compound	symmetry	system	method	remark	top zone-centre optical mode [cm-1]
Ge1 Pb1 Sn2	P-4m2, no. 115	-	r2SCAN	without LO-TO splitting	199
GaInAsSb	R3m	+4.5% uniaxial strain along [0001], other dimensions held	LDA	without LO-TO splitting	222